Compound & Space group & Case & Functional & Distance between the Ru-Ru neighbours that the load stretches most (at 0% tensile strain) [Å] & Distance between the Ru-Ru neighbours that the load stretches most (at 1% tensile strain) [Å] & Distance between the Ru-Ru neighbours that the load stretches most (at 2.5% tensile strain) [Å] & Distance between the Ru-Ru neighbours that the load stretches most (at 5% tensile strain) [Å] & Distance between the Ru-Ru neighbours that the load stretches most (at 7.5% tensile strain) [Å] & Distance between the Ru-Ru neighbours that the load stretches most (at 8.8% tensile strain) [Å] \\
\hline
ruthenium metal (Ru) & P6_3/mmc & ordered alloy formed by replacing 1 out of every 16 Ru atoms with Ir, electrically neutral P-6m2 cell of Ru15Ir, tensile test along [0001], fully relaxed apart from the imposed strain & r2SCAN & 2.651 & 2.667 & 2.692 & 2.736 & 2.782 & 2.812 \\